Computed values

Formula & Space group & Functional & Calculated band gap with spin-orbit coupling [eV] \\
\hline
Sc2HfFe & Cmcm & r2SCAN meta-GGA & 0.00 \\
Mg3PdPt2 & Cmmm & r2SCAN meta-GGA & 0.00 \\
Al$_3$Au$_4$Y$_2$ & Cmce & r2SCAN meta-GGA & 0.00 \\
Sn$_2$CuCa & Immm & r2SCAN meta-GGA & 0.00 \\
PdCo$_2$Ta$_2$ & P4/mbm & r2SCAN meta-GGA & 0.00 \\
BiPd$_2$Ba$_2$ & C2/c & r²SCAN+rVV10 & 0.00 \\
Sn$_2$Hf$_2$Sc & P4/mbm & r2SCAN meta-GGA & 0.00 \\
Pt$_3$PdGe$_2$ & Pmc2$_1$ & r2SCAN meta-GGA & 0.00 \\